First-principles data

According to PBEsol+D3(BJ), monoclinic Cu₂In₂SSe₄Zn (Cm) (remark: doubtful: it includes the strain energy of another functional's geometry) has a mixing energy relative to Cu₂ZnIn₂S₅ and Cu₂ZnIn₂Se₅ in the Cm structure of -0.550 meV per atom.